crystal; space group; system; functional; remark; result
AuRh₃La₂Sb₄; #115; neutral gold-on-antimony antisite (Au_Sb) (site 3 of 3), 30-atom supercell; r2SCAN+SOC; -; DOS near EF (about ±0.4 eV) 0.493 states/eV per atom
Au₅Pd₅Sr₂; #47; indium atom occupying a gold lattice site (In_Au) (12-fold site), 1 in every 10 substituted; HSE06; -; DOS near EF (about ±0.4 eV) 0.240 states/eV per atom
Ta₄Se₃S₅; #8; -; SCAN+rVV10; -; "DOS near EF (about ±0.4 eV) 0.432 states/eV per atom; formation energy referenced to the R-3m phases of TaSe₂ and TaS₂ 0.003 meV per atom"
Al₃In₃N₂As₄; #156; germanium atom occupying an arsenic lattice site (Ge_As) (site 3 of 4), 1 in every 12 substituted; HSE06; -; DOS near EF (about ±0.4 eV) 0.099 states/eV per atom
TaTi₆SiC₄; #187; neutral carbon vacancy defect (Vac_C) (site 1 of 2), 48-atom supercell; MS-PBEl; -; DOS near EF (about ±0.4 eV) 0.487 states/eV per atom
Sc5ZrN6; C2/m; O substituting for N (site 2 of 2), 1 in 18; PBEsol; -; DOS near EF (about ±0.4 eV) 0.161 states/eV per atom
La2AgSi3; P-6m2; neutral La vacancy, 24-atom cell; r2SCAN; -; DOS near EF (about ±0.4 eV) 0.549 states/eV per atom
Ag₂YSr₂; #127; cadmium atom occupying a silver lattice site (Cd_Ag), 1 in every 12 substituted; HSE06; -; DOS near EF (about ±0.4 eV) 0.710 states/eV per atom
CaAgZn4; F-43m; -; LDA+SOC; -; DOS near EF (about ±0.4 eV) 0.397 states/eV per atom
Pt₄RhPdTa₆; #139; -; HSE06; -; DOS near EF (about ±0.4 eV) 0.465 states/eV per atom
Co₂LuGe₂; #139; -; r2SCAN+SOC; -; DOS near EF (about ±0.4 eV) 0.548 states/eV per atom
Ti₅Ge₃; #193; cadmium atom occupying a germanium lattice site (Cd_Ge), 1 in every 12 substituted; r2SCAN; -; DOS near EF (about ±0.4 eV) 0.689 states/eV per atom
hcp Al; P63/mmc; Nb substituting for Al, 2.08% Nb; r2SCAN; doubtful: the k-mesh, or the interpolation on it, may be too coarse; DOS near EF (about ±0.4 eV) 0.375 states/eV per atom
Ni₇CaSr₂B₂; #12; -; rev-vdW-DF2; -; DOS near EF (about ±0.4 eV) 0.390 states/eV per atom
BiAlLa₆; #123; neutral lanthanum vacancy defect (Vac_La) (next to 4 Bi and 8 La), 32-atom supercell; HSE06; -; DOS near EF (about ±0.4 eV) 1.024 states/eV per atom
Au₂Cr; #139; neutral gold vacancy defect (Vac_Au), 24-atom supercell; PBEsol; -; "DOS near EF (about ±0.4 eV) 0.704 states/eV per atom; net magnetic moment of the simulation cell (spin only) 0.044 μB; highest spin magnetic moment among all atomic sites 3.461 μB; DOS spin polarization near EF -1.00 %"